{"formula": "LaIrSiN", "sg": "P4/nmm", "case": "O dopant on a N site (ON), 1 of 8 replaced", "xc": "v2-sregTM", "density of states within about 0.4 eV of the Fermi level [states/eV per atom]": 0.312}
{"formula": "Ca2Ir2GeSi", "sg": "P4mm", "case": "neutral Ir on the Ge site (IrGe), 24-atom simulation cell", "xc": "PBEsol", "density of states within about 0.4 eV of the Fermi level [states/eV per atom]": 0.486}